Calculated properties

| formula | space group | functional | one-dimensional root-mean-square displacement of fluorine at 298 K from r2SCAN+U [angstrom] | F phonon band center from r2SCAN+U [cm-1] |
|---|---|---|---|---|
| LiCaUF₈ | I4̄, tetragonal | harmonic phonons (r2SCAN+U, with PBEsol+U's Born charges) | 0.147 | 279.7 |